DFT results

Within r2SCAN, with a whole hole, Ti2Co3RhIn2 intermetallic [P4/nmm, No. 129] (element: Co, hole: whole) (remark: may be 1 to 2 eV off in a magnet with no gap) is found to have a first-inflection energy of the cobalt K absorption edge with a full 1s core hole of 7716.4 eV, a position of the first Co K-edge XANES peak (full core hole) of 7731.6 eV and a photon energy of the most intense Co 1s NEXAFS resonance with a full core hole of 7731.6 eV.